Calculated properties

tetragonal MnPtCu2 in I4/mmm, +4.5% [110] uniaxial strain / PBEsol (remark: without LO-TO splitting) / highest Γ-point phonon frequency 244 cm⁻¹